amorphous InGaZnO₄ cooled from the melt at 270 K/ps, Ga atom (neighbours O at 1.87, 1.90 and 1.91 Å; nearest metal Zn at 2.81 Å; 1.32 Å from the defect) with the most spin in its sphere at an O vacancy (charge +1; the missing O was bonded to 2 In and 1 Ga; nearest metals Ga at 1.3 Å, In at 2.3 Å, In at 3.0 Å, Zn at 3.1 Å and Zn at 3.6 Å) by LAK on r2SCAN geometries (remark: not checked against measurements; a learned potential made the glass; it may ionize in a larger cell; the isotropic part lacks core polarization; this form is never the stable one in HSE06) -> isotropic hyperfine coupling a_iso of gallium-69 3119 MHz, ⁶⁹Ga principal hyperfine coupling (smallest in magnitude) 3046 MHz, ⁶⁹Ga hyperfine coupling Ayy (intermediate-magnitude principal value) 3050 MHz, largest-magnitude principal value of the ⁶⁹Ga hyperfine tensor 3261 MHz
a-GaZnO (Ga:Zn = 5:1), Ga atom (neighbours O at 1.81, 1.85 and 1.86 Å; H at 1.57 Å; nearest metal Zn at 3.10 Å; 1.57 Å from the defect) at an O vacancy holding two H (charge +1; as two H on metals; the missing O was bonded to 2 Ga and 2 Zn; nearest metals Ga at 2.0 Å, Zn at 2.0 Å, Zn at 2.3 Å, Ga at 2.4 Å and Ga at 3.3 Å) by HSE06 on r2SCAN geometries (remark: a learned potential made the glass; this method's Ga and In couplings were 30 to 70% too small in two measured radicals; the isotropic part lacks core polarization; this form is never the stable one in HSE06) -> isotropic hyperfine coupling a_iso of gallium-69 151 MHz, ⁶⁹Ga principal hyperfine coupling (smallest in magnitude) 140 MHz, ⁶⁹Ga hyperfine coupling Ayy (intermediate-magnitude principal value) 141 MHz, largest-magnitude principal value of the ⁶⁹Ga hyperfine tensor 173 MHz
a-GaZnO (Ga:Zn = 1:1), Ga atom (neighbours O at 1.85, 1.86, 1.87 and 1.88 Å; nearest metal Zn at 3.00 Å; 4.25 Å from the defect) at an O vacancy (charge +1; the missing O was bonded to 2 Ga and 2 Zn; nearest metals Ga at 1.7 Å, Zn at 2.0 Å, Ga at 2.5 Å, Zn at 2.7 Å and Zn at 2.9 Å) by LAK on r2SCAN geometries (remark: not checked against measurements; a learned potential made the glass; the isotropic part lacks core polarization; this form is never the stable one in HSE06) -> isotropic hyperfine coupling a_iso of gallium-69 113 MHz, ⁶⁹Ga principal hyperfine coupling (smallest in magnitude) 109 MHz, ⁶⁹Ga hyperfine coupling Ayy (intermediate-magnitude principal value) 109 MHz, largest-magnitude principal value of the ⁶⁹Ga hyperfine tensor 122 MHz
amorphous Ga₂O₃, Ga atom (neighbours O at 1.81, 1.86, 1.93 and 1.98 Å; nearest metal Ga at 2.94 Å; 4.92 Å from the defect) at an O vacancy (charge +1; the missing O was bonded to 3 Ga; nearest metals Ga at 1.8 Å, Ga at 1.8 Å, Ga at 1.9 Å, Ga at 3.4 Å and Ga at 3.5 Å) by r2SCAN (remark: not checked against measurements; a learned potential made the glass; this method's Ga and In couplings were 30 to 70% too small in two measured radicals; the isotropic part lacks core polarization; this form is never the stable one in HSE06) -> isotropic hyperfine coupling a_iso of gallium-69 40.9 MHz, ⁶⁹Ga principal hyperfine coupling (smallest in magnitude) 38.7 MHz, ⁶⁹Ga hyperfine coupling Ayy (intermediate-magnitude principal value) 39.0 MHz, largest-magnitude principal value of the ⁶⁹Ga hyperfine tensor 45.2 MHz